DFT results

Within r²SCAN, Ta2NbN3 (Ima2) is found to have an electron-phonon coupling constant λ of 0.123 and an electronic mean free path at room temperature of 30.78 nm.

TiWB2 (Amm2) was studied in PBEsol, where its electron-phonon coupling constant λ equals 0.184 and its electronic mean free path at room temperature equals 17.97 nm.

Within r²SCAN, TaRuIrRh (Pmmm) (with the lattice vectors of TaRuIrCo) is found to have an electron-phonon coupling constant λ of 0.306 and an electronic mean free path at room temperature of 12.25 nm.

ZrHfAlC (P-3m1) was studied in r²SCAN (remark: doubtful), where its electron-phonon coupling constant λ equals 0.264.